Calculations on LaCaSi$_{4}$ [I-4m2] with DFT (r2SCAN) yield a volume of 21.4 Å³/atom.
With MS-PBEl, we obtain for CaIrRhO6 [P312] a net moment of 0.23 μB/atom.
Calculations on Ga$_{4}$AlBN$_{6}$ [R3] (pressure: 8 GPa) with PET-OMAD-S (machine-learned potential) yield a volume of 9.8 Å³/atom.
Calculations on CoRh [Amm2] with PBEsol+DMFT yield a largest lasting moment of a d shell in the paramagnet of 0.841 μB, a largest instantaneous moment of a d shell of 1.683 μB and a mass enhancement of the quasiparticles of 1.896.
With BLYP, we obtain for Ca$_{2}$PtAuN [P4/mmm] an energy of formation of -0.99 eV/atom.
With DSH, we obtain for ordered MgSe$_{0.25}$Te$_{0.75}$ [R3m] a calculated band gap of 3.54 eV.
Calculations on TaNiGa [F-43m] with MS-PBEl yield a volume of 15.3 Å³/atom.
Calculations on MoPt$_{2}$Zn [P4/mmm] with DFT (r2SCAN) yield a density of states within about 0.2 eV of the Fermi level of 0.508 states/eV per atom and a mean Fermi velocity of 4.979 10⁵ m/s.